First-principles data

compound	system	functional	remark	result
bond scission of adsorbed CH2CHCH(CH2)O that gives CH2CCH(CH2)O* and H* on rhodium (100)	-	rev-vdW-DF2	not checked against measurements	reaction energy (each species adsorbed separately) 0.19 eV
amorphous LaAlO3	reaction Al-O + HCl → Al-Cl + H-O of one molecule with one Al-O bond, lowest found in a search over such bonds	r²SCAN+rVV10	this method missed its lab check on reaction energies; a learned potential made the glass; the search is unsure in glasses with a metal; the attacked bond doesn't fully break	reaction energy (from the free gas and the empty glass, negative if favourable) -1.54 eV
CN_ad → Cad + N_ad on Ni/Si-terminated NiSi(111)	-	optB88-vdW//rev-vdW-DF2	not checked against measurements; the surface itself rearranges	reaction energy (each species adsorbed separately) -0.02 eV
CHCHCCHCHC(a) → CHCCHCHC(a) + CH(a) on the platinum (111) surface	-	RPBE//rev-vdW-DF2	not checked against measurements	reaction energy (each species adsorbed separately) -0.15 eV
bare MgO(100)	ligand transfer O* + NbCl5 → O-NbCl4* + Cl*, which hands Cl to a top Mg atom (originally bonded to 5 O), 1.41 nm² cell	rev-vdW-DF2//r²SCAN+rVV10	not checked against measurements; the ligand ends on another atom	reaction energy (from the separated reactants to the product) -1.07 eV
amorphous phase of Al2SiO5	reaction Al-O + HBr → Al-Br + H-O of one molecule with one Al-O bond, single typical site: bond length 1.91 Å, Al under attack with 6 O neighbors, departing O with 3 Al neighbors and angles to the bond of 95° and 164°	PBE0-D3(BJ) on r²SCAN+rVV10 geometries	the same calculation in r2SCAN+rVV10 missed its lab check on reaction energies; a learned potential made the glass; other bonds change too; the search is unsure in glasses with a metal; the molecule falls apart with no barrier	reaction energy (from the free gas and the empty glass, negative if favourable) 1.38 eV
clean monoclinic ZrO2(001) surface	etch step *ZrF2 + *O + HF(g) → *ZrF2-F + *O-H (HF splitting its H-F bond; once the site has reacted with 2 HF), 1.07 nm² supercell	rev-vdW-DF2//r²SCAN+rVV10	not checked against measurements; other bonds change too; the surface is metastable, as it has a lower form	reaction energy (from the separated reactants to the product, at the best site found) -1.40 eV
clean ZrN(100)	etch step XeF2(g) → 2 F (each on 1 Zr) + Xe (near the surface, with no covalent bond to it) (XeF2 breaking its Xe-F bond), surface unit cell of 1.36 nm²	RPBE//r²SCAN+rVV10	not checked against measurements; its electronic state is in doubt	reaction energy (from the separated reactants to the product) -8.09 eV
the reaction AlCpCl2* → AlCpCl* + Cl* on Al/Ru-terminated RuAl(110)	-	RPBE//rev-vdW-DF2	this method puts whole depositions too far uphill; an adsorbate's ring lies on the surface, and has nearly left its metal	reaction energy (each species adsorbed separately) 0.25 eV
reaction Mo(C6H6)* → Mo(cyclo[CCHCHCHCHCH])* + H* on Si-terminated Mo3Si(110) precovered with 17.7 Si per nm²	1.35 nm² surface supercell	optB88-vdW//rev-vdW-DF2	this method puts whole depositions too far uphill; the surface itself rearranges; the layer rearranges into a lower form than its reference; the search may have missed a lower arrangement of the layer	reaction energy (each species adsorbed separately) 0.05 eV
the reaction AlH2(N(CH3)3)* → AlH(N(CH3)3)* + H* on Al/Cu-terminated θ-CuAl2(101)	-	rev-vdW-DF2	this method puts whole depositions too far uphill	reaction energy (each species adsorbed separately) -0.20 eV
elementary step *Ti(CH3) → *Ti(CH2) + *H on the Si/Ti-terminated (131) facet of TiSi2 (C54 structure, a < b < c)	-	rev-vdW-DF2	this method puts whole depositions too far uphill	reaction energy (each species adsorbed separately) 0.50 eV
CH3CH(CH2)CH3 ligand loss from adsorbed Al(CH3CH(CH2)CH3)3, Al(CH3CH(CH2)CH3)3* → Al(CH3CH(CH2)CH3)2* + CH3CH(CH2)CH3*, on the Al-terminated NiAl(100) surface	-	optB88-vdW//rev-vdW-DF2	this method puts whole depositions too far uphill	reaction energy (each species adsorbed separately) -0.91 eV
dissociation of HCHO* into HCO* and H* on the Si-terminated HfSi(210) surface (lattice parameters b < c < a)	-	r²SCAN+rVV10//rev-vdW-DF2	not checked against measurements	reaction energy (each species adsorbed separately) 0.25 eV
amorphous SiO2 with 4.1 OH groups per square nanometer	reaction O-H* + O-GeF3* → (O)2GeF2* + HF (later ligand exchange; following O-H* + GeF4 → O-GeF3* + HF; the grafted Ge is bonded to one O and one OH of the surface), surface cell area 1.45 nm²	rev-vdW-DF2//r²SCAN+rVV10	not checked against measurements; one patch of a glass that a learned potential made	reaction energy (to the separated products) 0.56 eV; reaction energy (to the adsorbed products, before desorption) 0.42 eV; desorption energy of the gaseous product 0.14 eV
the reaction CH2CHCH2* → CH2CHCH* + H* on Al/Ir-terminated IrAl(110) precovered with 3.9 Al per nm²	1.02 nm² cell	r²SCAN+rVV10//rev-vdW-DF2	not checked against measurements	reaction energy (each species adsorbed separately) -0.28 eV
dissociation of adsorbed Hf(NH3)I into adsorbed Hf(NH3) and I on the Hf/N-terminated HfN(100) surface	-	rev-vdW-DF2	this method puts whole depositions too far uphill	reaction energy (each species adsorbed separately) 0.58 eV
reaction Al(C2H5)2(EtCp)* → Al(C2H5)(EtCp)* + C2H5* on Al-terminated Ni2Al3(10-11)	-	rev-vdW-DF2	this method puts whole depositions too far uphill; an adsorbate's ring lies on the surface, and has nearly left its metal	reaction energy (each species adsorbed separately) -0.50 eV
the reaction SiH3CH3* → CH3* + SiH3* on Si-terminated tetragonal MoSi2(112) precovered with 19.4 Mo per nm²	1.24 nm² cell	RPBE//rev-vdW-DF2	not checked against measurements; an adsorbed state may be short-lived; it may split as it lands; the surface itself rearranges; the layer rearranges into a lower form than its reference	reaction energy (each species adsorbed separately) -1.02 eV
Si0.5Ge0.5(100)-2×1 with one F saturating the dangling bond of each dimer atom	etch step (*Ge)(*GeF)(*Si)SiF + H(g) → (*Ge)(*GeF)SiHF + *Si• (H• breaking the Si-Si back bond), at a site with one Si that starts bonded to F at 1.59, Si at 2.35, Ge at 2.39 and Ge at 2.47 Å, whose 2.35 Å bond breaks, 1.22 nm² cell	RPBE//r²SCAN+rVV10	not checked against measurements; one random arrangement of the alloy	reaction energy (from the separated reactants to the product) -1.00 eV; reaction energy (from the separated reactants to the product, at the best site found) -1.08 eV
dissociation of adsorbed SiHCl3 into adsorbed SiCl3 and H on the Si/Ti-terminated Ti5Si3(0001) surface	-	rev-vdW-DF2	not checked against measurements; the program warned about an electronic state	reaction energy (each species adsorbed separately) -1.44 eV
H-Ge(100) surface (2×1, 1 H on each dimer atom)	etch step (*Ge)2(*GeH)Ge• + F2(g) → (*Ge)2(*GeH)GeF + F(g) (the dangling bond taking F from F2), 1.28 nm² supercell	HSE06-D3(BJ)//r²SCAN+rVV10 with a ωB97M-V cluster correction	not checked against measurements; other bonds change too	reaction energy (from the separated reactants to the separated products) -3.31 eV; reaction energy (from the separated reactants to the adsorbed products, before desorption) -6.61 eV; desorption energy of the gaseous product 3.30 eV
elementary step AlH3Cl* → AlH3* + Cl* on D0₂₃-type ZrAl3(110) with Al termination	-	rev-vdW-DF2	this method puts whole depositions too far uphill	reaction energy (each species adsorbed separately) -0.34 eV
amorphous phase of GeSe	reaction Ge-Se + H2 → Ge-H + H-Se of one molecule with one Ge-Se bond, for one 2.4 Å Ge–Se bond selected for low product energy, attacked Ge coordinated by 4 Se, leaving Se by 2 Ge, Ge–Se–Ge angle 94°	PBE0-D3(BJ) on r²SCAN+rVV10 geometries	the same calculation in r2SCAN+rVV10 missed its lab check on reaction energies; a learned potential made the glass	reaction energy (from the free gas and the empty glass, negative if favourable) 0.05 eV
hydrogenated amorphous Si network (H12Si108) in which 10% of the atoms are H	reaction Si-Si + H2S → Si-SH + H-Si of one molecule with one Si-Si bond, lowest-lying among such bonds considered	r²SCAN on r²SCAN+rVV10 geometries	the same calculation in r2SCAN+rVV10 missed its lab check on reaction energies; a learned potential made the glass; some cells of the glass have a lower form; includes a settling of the glass itself	reaction energy (from the free gas and the empty glass, negative if favourable) -1.64 eV
amorphous phase of GeO2	reaction Ge-O + HCl → Ge-Cl + H-O of one molecule with one Ge-O bond, attack at the Ge of one GeO4 unit, 1.74 Å bond taken as typical, leaving O shared by 2 Ge with a bridging angle of 126°	r²SCAN on r²SCAN+rVV10 geometries	the same calculation in r2SCAN+rVV10 missed its lab check on reaction energies; a learned potential made the glass; the attacked bond doesn't fully break	reaction energy (from the free gas and the empty glass, negative if favourable) 0.87 eV
Ti(0001) surface, no adsorbates or surface termination groups	reaction H2 → H* + H* (dissociative adsorption), surface cell area 1.19 nm²	r²SCAN+rVV10	not checked against measurements; r2SCAN+rVV10's magnetism here may be an artefact	reaction energy (from the separated reactants to the product) -2.22 eV; reaction energy (from the separated reactants to the product, at the best site found) -2.43 eV
amorphous phase of Y2Si2O7	reaction Si-O + HF → Si-F + H-O of one molecule with one Si-O bond, attack at the Si of one SiO4 unit, 1.64 Å bond taken as typical, leaving O shared by 2 Si with a bridging angle of 134°	r²SCAN+rVV10	this method missed its lab check on reaction energies; a learned potential made the glass; the search is unsure in glasses with a metal	reaction energy (from the free gas and the empty glass, negative if favourable) 0.52 eV
fully OH-capped Si(111) (1:1 ratio of OH to top-layer Si)	etch step (*Si)3Si(OH) + HBr(g) → (*Si)2SiBr(OH) + *SiH (HBr breaking the Si-Si back bond), 1.15 nm² supercell	rev-vdW-DF2//r²SCAN+rVV10	not checked against measurements	reaction energy (from the separated reactants to the product) -0.39 eV
the reaction SiH4* → SiH3* + H* on Mo(321) precovered with 7.2 Cl per nm²	1.11 nm² cell	r²SCAN+rVV10//rev-vdW-DF2	not checked against measurements; an adsorbed state may be short-lived; it may split as it lands	reaction energy (each species adsorbed separately) -1.68 eV
fluorinated α-Al2O3 (0001) surface with an F coverage of 15.3 nm⁻²	ligand transfer F* + Si(CH3)3(OCH3) → OCH3* + SiF(CH3)3, which hands OCH3 to a top Al atom (originally bonded to 3 O and 3 F), surface unit cell of 1.37 nm²	HSE06-D3(BJ)//r²SCAN+rVV10	not checked against measurements; a surface atom is also pulled from its site; the product has a lower form	reaction energy (from the separated reactants to the separated products) 2.46 eV; desorption energy of the gaseous product 1.13 eV
hydroxylated rutile SnO2(110), with 4.7 terminal OH and 4.7 bridging OH per nm²	reaction O-ZnMe* + H2O → O-Zn(OH)* + CH4 (co-reactant's ligand exchange; following O-H* + ZnMe2 → O-ZnMe* + CH4; the grafted Zn is bonded to one O and one OH of the surface), 1.29 nm² cell	r²SCAN+rVV10	not checked against measurements; other bonds change too; sensitive to the slab's thickness	reaction energy (from the separated reactants to the separated products) -0.93 eV; reaction energy (from the separated reactants to the adsorbed products, before desorption) -1.24 eV; desorption energy of the gaseous product 0.31 eV